Calculated properties

1. TlYO3 (Ibca): DFT-r2SCAN crystal density 7.55 g/cm^3, energy relative to competing phases 39 meV atom⁻¹, cohesive energy Ec 5.21 eV per atom
2. YTa2O5N (Pc): DFT-r2SCAN crystal density 8.20 g/cm^3, cohesive energy Ec 7.39 eV per atom
3. BaCuO4V (P21): r²SCAN+U crystal density 4.73 g/cm^3, energy relative to competing phases 58 meV atom⁻¹
4. AlRh3Zn2 (Cmmm): DFT-r2SCAN crystal density 9.75 g/cm^3, energy relative to competing phases 5 meV atom⁻¹, cohesive energy Ec 4.53 eV per atom, DOS at the Fermi level 0.34 per eV per atom
5. MgInBr3 (R-3): r²SCAN+rVV10 crystal density 3.99 g/cm^3, cohesive energy Ec 3.04 eV per atom
6. F17K3Sr5Th (Pm): DFT-r2SCAN crystal density 4.50 g/cm^3, cohesive energy Ec 5.21 eV per atom
7. KNbSe2 (Cm): r²SCAN+rVV10 crystal density 5.10 g/cm^3, energy relative to competing phases 33 meV atom⁻¹, cohesive energy Ec 4.45 eV per atom
8. InAl3Bi3As (R3m): DFT-r2SCAN crystal density 6.00 g/cm^3, energy relative to competing phases 69 meV atom⁻¹, cohesive energy Ec 2.97 eV per atom, DOS at the Fermi level 0.00 per eV per atom
9. Pt2CuAl4 (R-3m): DFT-PBEsol crystal density 8.85 g/cm^3, DOS at the Fermi level 0.31 per eV per atom
10. C4K3S (R-3m): DFT-PBEsol crystal density 1.71 g/cm^3, energy relative to competing phases 28 meV atom⁻¹, DOS at the Fermi level 0.20 per eV per atom
11. BeNSbTh (P4/nmm): DFT-r2SCAN crystal density 7.91 g/cm^3, cohesive energy Ec 5.35 eV per atom
12. alpha-NaS2Sb: r²SCAN+rVV10 crystal density 3.67 g/cm^3, energy relative to competing phases -59 meV atom⁻¹, cohesive energy Ec 3.33 eV per atom; vs measured: NaS2Sb (β, NaCl type, high-temperature modification, Fm-3m): density = 3.54 g/cm³ (directly measured, not X-ray density)
13. Al3Ca3Si5Sr (P3m1): DFT-r2SCAN crystal density 2.64 g/cm^3, energy relative to competing phases 45 meV atom⁻¹, cohesive energy Ec 3.94 eV per atom, DOS at the Fermi level 0.34 per eV per atom
14. AsSiTa (P4/nmm): r²SCAN+rVV10 crystal density 9.85 g/cm^3, energy relative to competing phases -51 meV atom⁻¹, cohesive energy Ec 5.95 eV per atom, DOS at the Fermi level 0.24 per eV per atom
15. TiPdPb (F-43m): DFT-r2SCAN crystal density 9.75 g/cm^3, energy relative to competing phases -11 meV atom⁻¹, cohesive energy Ec 4.25 eV per atom
16. CdI2-type TiCl2 (P-3m1): r²SCAN+rVV10 crystal density 3.03 g/cm^3, energy relative to competing phases 18 meV atom⁻¹, cohesive energy Ec 4.36 eV per atom; vs measured: density = 3.13 g/cm³ (298 K, printed as relative density)